DFT results

| Formula | Case | Theory | Remark | Quadrupole coupling C_Q of ¹⁷O [MHz] |
|---|---|---|---|---|
| InGaZnO₄ in the amorphous phase | O atom (bonded to 1 In, 1 Ga and 2 Zn; 3.85 Å from the defect) at an O vacancy holding two H (charge 0; as two H on metals; the missing O was bonded to 1 In and 2 Ga; nearest metals Ga at 2.0 Å, Ga at 2.0 Å, In at 2.4 Å, Zn at 2.9 Å and Zn at 3.0 Å) | HSE06 on r²SCAN geometries | such values missed their lab check; a learned potential made the glass | -2.47 |